DFT results

With r2SCAN+rVV10, we obtain for Ag₃Al₅Se₉ in P2₁/c a net magnetic moment of 0.00 μB/atom.
With r2SCANh, we obtain for Li₂Ti₅Mo₃O₂₀ in Pnc2 a net magnetic moment of 0.00 μB/atom.
Calculations on YScSe₂ in R3̄m with DFT-PBEsol yield a net magnetic moment of 0.00 μB/atom.
With DFT-r2SCAN, we obtain for Be₂Zn₇As₆ in P2₁ a net magnetic moment of 0.00 μB/atom.
With DFT-r2SCAN, we obtain for Ba₅Tl₃ in P6₃/mcm a net magnetic moment of 0.00 μB/atom.
With r2SCAN+rVV10, we obtain for KLiZn₂As₂ in P3̄m1 a net magnetic moment of 0.00 μB/atom.
With rev-vdW-DF2, we obtain for P₄Se₄ in I4̄2m a net magnetic moment of 0.00 μB/atom.
Calculations on BiCuTe₂ in R3m with DFT-PBEsol yield a net magnetic moment of 0.00 μB/atom.
Calculations on Lu₃NiC₄ in Immm with DFT-r2SCAN yield a net magnetic moment of 0.00 μB/atom.
With r2SCAN+rVV10, we obtain for In₃AsSe₆ in P1̄ a net magnetic moment of 0.00 μB/atom.
Calculations on In₃Se₂S₂ in R3̄m with r2SCAN+rVV10 yield a net magnetic moment of 0.00 μB/atom.
Calculations on BaFe₃NiP₁₂ in R3̄ with DFT-r2SCAN yield a net magnetic moment of 0.00 μB/atom.
Calculations on ZrSn₃O₈ in Immm with DFT-r2SCAN yield a net magnetic moment of 0.00 μB/atom.
Calculations on RbCu₂TaTe₄ in Ama2 with r2SCAN+rVV10 yield a net magnetic moment of 0.00 μB/atom.
With DFT-r2SCAN, we obtain for TaAlB4 in P6/mmm a net magnetic moment of 0.00 μB/atom.
Calculations on SrTa₂Si₄O₁₄ in Cm with DFT-r2SCAN yield a net magnetic moment of 0.00 μB/atom.
With DFT-r2SCAN, we obtain for AuInGa in R-3m a net magnetic moment of 0.00 μB/atom.
With r2SCAN+U, we obtain for BaFe₂O₄ in P2₁ a net magnetic moment of 0.00 μB/atom.
With DFT-HSE06, we obtain for Zn₂P₂O₇ in C2 a net magnetic moment of 0.00 μB/atom.
Calculations on KNbTe2 in R3m with r2SCAN+rVV10 yield a net magnetic moment of 0.00 μB/atom.
Calculations on SbTeI in R3̄ with HSE06+D3 yield a net magnetic moment of 0.00 μB/atom.
With DFT-r2SCAN, we obtain for CaMg₂Ga₂P₄ in R3̄m a net magnetic moment of 0.00 μB/atom.
With DFT-r2SCAN, we obtain for Na₄ScAs in I4/mmm a net magnetic moment of 0.00 μB/atom.
Calculations on Ti₆IrNbO₁₆ in C2/m with DFT-r2SCAN yield a net magnetic moment of 0.00 μB/atom.
Calculations on AgAuInSb in P3m1 with DFT-r2SCAN yield a net magnetic moment of 0.00 μB/atom.
Calculations on ZnWO₄ in C2/m with r2SCANh yield a net magnetic moment of 0.00 μB/atom.
Calculations on Au₃VTe₄ in P4̄3m with r2SCAN+rVV10 yield a net magnetic moment of 0.00 μB/atom.
Calculations on LaBi5O9 in Cm with r2SCAN+rVV10 yield a net magnetic moment of 0.00 μB/atom.
Calculations on cubic CsFeO₂ with r2SCAN+U yield a net magnetic moment of 0.00 μB/atom.
With r2SCAN+rVV10, we obtain for (NOF₂)(BF₄) in P1 a net magnetic moment of 0.00 μB/atom.
With DFT-r2SCAN, we obtain for Ag2Hg2AsI2Br in P-4m2 a net magnetic moment of 0.00 μB/atom.
Calculations on CaNi₂Cu₂Si in Cmmm with DFT-r2SCAN yield a net magnetic moment of 0.00 μB/atom.